{"compound": "Ga2Nb3TaB2", "space_group": "Cm, no. 8", "method": "DFT (r2SCAN)", "Ta–neighbour distance averaged over the 3 closest atoms [Å]": 2.236, "Nb–neighbour distance averaged over the 3 closest atoms [Å]": 2.228}